When an In atom (with a share of the trapped electrons; neighbours O at 2.19, 2.20 and 2.22 Å; nearest metal In at 2.98 Å; 2.71 Å from the defect) at interstitial H (charge -1; as a hydroxyl; nearest metals Zn at 2.5 Å, Ga at 2.6 Å, In at 2.7 Å, Zn at 2.8 Å and Ga at 3.0 Å) in low-density amorphous InGaZnO4 (5.53 g/cm³) is calculated with r²SCAN (remark: such values missed their lab check, which had only other elements; a learned potential made the glass; the structure isn't a minimum in HSE06; metals trap two of the electrons, and in HSE06 such forms are almost never as stable as charge +1; includes a lasting rearrangement of the glass), the indium-115 quadrupolar coupling C_Q is -323 MHz and the asymmetry parameter η of the electric field gradient tensor is 0.59.

We ran r²SCAN on an In atom (bonded to 6 O; 3.88 Å from the defect) at an O vacancy holding one H (charge -1; as H on metal; the missing O was bonded to 3 In and 1 Zn; nearest metals Zn at 1.8 Å, In at 2.2 Å, In at 2.7 Å, In at 2.8 Å and In at 3.4 Å) in amorphous 2:1:1 indium-gallium-zinc oxide (remark: such values missed their lab check, which had only other elements; a learned potential made the glass; it may ionize in a larger cell; metals trap two of the electrons, and in HSE06 such forms are almost never as stable as charge +1) and found that its indium-115 quadrupolar coupling C_Q is -238 MHz and its asymmetry parameter η of the electric field gradient tensor is 0.51.

We ran LAK on r2SCAN geometries on an In atom (bonded to 5 O at 2.10 to 2.19 Å) in amorphous 10:1:1 indium-gallium-zinc oxide (quenched structure 3, no defects) (remark: such values missed their lab check, which had only other elements; a learned potential made the glass) and found that its indium-115 quadrupolar coupling C_Q is 87 MHz.

When an In atom (bonded to 5 O at 2.04 to 2.24 Å) in amorphous In-Ga-O with In:Ga = 1:2 (quenched structure 1, no defects) is calculated with r2SCAN with semicore states (remark: such values missed their lab check, which had only other elements; a learned potential made the glass), the indium-115 quadrupolar coupling C_Q is 405 MHz.

When an In atom (with a share of the trapped electrons; neighbours O at 2.05, 2.12, 2.22 and 2.36 Å; nearest metal In at 2.74 Å; 2.78 Å from the defect) at interstitial H (charge -1; as a hydroxyl; nearest metals Ga at 2.4 Å, In at 2.7 Å, In at 2.8 Å, Zn at 3.0 Å and In at 3.0 Å) in amorphous 1:1:2 indium-gallium-zinc oxide is calculated with LAK on r2SCAN geometries (remark: such values missed their lab check, which had only other elements; a learned potential made the glass; it may ionize in a larger cell; metals trap two of the electrons, and in HSE06 such forms are almost never as stable as charge +1; includes a lasting rearrangement of the glass), the indium-115 quadrupolar coupling C_Q is -358 MHz and the asymmetry parameter η of the electric field gradient tensor is 0.58.

When an In atom (bonded to 6 O at 2.05 to 2.51 Å) in amorphous 4:2:3 indium-gallium-zinc oxide (quenched structure 2, no defects) is calculated with LAK on r2SCAN geometries (remark: such values missed their lab check, which had only other elements; a learned potential made the glass), the indium-115 quadrupolar coupling C_Q is 322 MHz.

When an In atom (bonded to 6 O; 2.54 Å from the defect) at interstitial H (charge -1; as a hydroxyl; nearest metals Ga at 2.4 Å, Zn at 2.5 Å, Zn at 2.5 Å, In at 2.5 Å and Zn at 2.6 Å) in amorphous 2:1:3 indium-gallium-zinc oxide is calculated with r²SCAN (remark: such values missed their lab check, which had only other elements; a learned potential made the glass; it may ionize in a larger cell; metals trap two of the electrons, and in HSE06 such forms are almost never as stable as charge +1; includes a lasting rearrangement of the glass), the indium-115 quadrupolar coupling C_Q is 167 MHz and the asymmetry parameter η of the electric field gradient tensor is 0.54.

When an In atom (bonded to 5 O at 2.00 to 2.58 Å) in amorphous 3:2:1 indium-gallium-zinc oxide (quenched structure 1, no defects) is calculated with r2SCAN with semicore states (remark: such values missed their lab check, which had only other elements; a learned potential made the glass), the indium-115 quadrupolar coupling C_Q is -350 MHz.

We ran HSE06 on r2SCAN geometries on an In atom (bonded to 6 O; 3.58 Å from the defect) at an O vacancy holding one H (charge +1; as H on metal; the missing O was bonded to 1 In and 2 Zn; nearest metals Zn at 1.9 Å, In at 2.0 Å, Zn at 2.0 Å, In at 3.2 Å and Zn at 3.3 Å) in amorphous In-Zn-O with In:Zn = 1:2 (remark: such values missed their lab check, which had only other elements; a learned potential made the glass) and found that its indium-115 quadrupolar coupling C_Q is 137 MHz.

We ran LAK on r2SCAN geometries on an In atom (bonded to 6 O; 2.49 Å from the defect) at interstitial H (charge -1; as a hydroxyl; nearest metals In at 2.5 Å, In at 2.5 Å, In at 2.8 Å, In at 3.0 Å and In at 3.1 Å) in amorphous In-Ga-O with In:Ga = 3:1 (remark: such values missed their lab check, which had only other elements; a learned potential made the glass; it may ionize in a larger cell; metals trap two of the electrons, and in HSE06 such forms are almost never as stable as charge +1; includes a lasting rearrangement of the glass) and found that its indium-115 quadrupolar coupling C_Q is -199 MHz.

When an In atom (bonded to 5 O; 3.75 Å from the defect) at interstitial H (charge -1; as a hydroxyl; nearest metals In at 2.7 Å, In at 2.9 Å, In at 2.9 Å, In at 3.0 Å and In at 3.2 Å) in amorphous In2O3 is calculated with r²SCAN (remark: such values missed their lab check, which had only other elements; a learned potential made the glass; the structure isn't a minimum in HSE06; it may ionize in a larger cell; metals trap two of the electrons, and in HSE06 such forms are almost never as stable as charge +1; includes a lasting rearrangement of the glass), the indium-115 quadrupolar coupling C_Q is -164 MHz and the asymmetry parameter η of the electric field gradient tensor is 0.36.